Computed values

compound	space group	system	functional	remark	result
CdHg3Te4	#160	Li(Hg) (site 2 of 3), 1 in 12	r2SCAN+D3(BJ)	-	theoretical highest occupied to lowest unoccupied eigenvalue gap 0.000 eV
orthorhombic LaGaO3	Pnma	-	HSE06+BSE	-	BSE refractive index at 589 nm 2.165
Zr2TaAu2	#139	-	r²SCAN	-	average DOS within approximately ±0.4 eV of the Fermi level 0.869 states/eV per atom
Ba8ZnGa2	C2/m	-	r²SCAN	-	atomic volume 43 Å³ per atom
CsRbSr2Sb2	P4mm	-	optB88-vdW	-	G_VRH 6.72 GPa; VRH-averaged elastic modulus E 17.77 GPa; excess enthalpy over a mechanical mixture of P4/nmm RbSrSb and P4/nmm CsSrSb 2.847 meV/atom; Poisson's ratio (Voigt–Reuss–Hill average) 0.322; longitudinal sound speed in the polycrystalline material 2.618 km/s; aggregate shear-wave velocity VS 1.343 km/s
Ba4Mg2AsO5	#5	close pair	HSE	doubtful: the moment doesn't fit the electron count, so bands are partly filled on this k-mesh	theoretical highest occupied to lowest unoccupied eigenvalue gap 0.000 eV; net spin magnetization integrated over the cell 1 Bohr magnetons; largest local spin magnetic moment μ_spin 0.308 Bohr magnetons
HfZr3Sn2N2	P3m1	Na substituting for Zr (site 1 of 3), 1 in 12	MS0	doubtful: it includes the strain energy of another functional's geometry	energy of substitution 1.6 eV
GaSe	#187	In(Se) (site 2 of 2), 1 in 16	GGA-PBEsol	doubtful: it includes the strain energy of another functional's geometry	energy of substitution 2.8 eV
InGa4AlSb6(010) surface	#8	13.1 Å film	GGA-PBEsol	-	surface energy per unit area 0.5 J/m2
Rb2MnBr4	#139	Ba(Rb), 1 in 8	PET-OMat-S (machine-learned potential)	-	energy of substitution -0.7 eV
RhPCl2	P3m1	sheet, 1 layer	optB86b-vdW	doubtful: it includes the strain energy of another functional's geometry	ΔHf -0.8 eV/atom
cubic spinel Ge3N4	-	Ti(Ge) (6-fold site), 1 in 24	SevenNet-l3i5 (machine-learned potential)	-	energy of substitution -3.0 eV
WGe2	I4/mmm	Zn substituting for Ge, 1 in 18	HSE	-	average DOS within approximately ±0.4 eV of the Fermi level 0.229 states/eV per atom
In2Ga4P5As	P3m1	Cd substituting for Ga (site 2 of 4), 1 in 16	GGA-PBEsol	-	energy of substitution 1.2 eV
Hf2RuSi2	#127	-	MACE-MPA-0 (machine-learned potential)	without LO-TO splitting	highest phonon wavenumber at q = 0 (without LO–TO splitting) 397 cm⁻¹
Ba2IrO4(001) surface	#139	19.8 Å film	LDA	doubtful: it includes the strain energy of another functional's geometry	surface energy per unit area 0.6 J/m2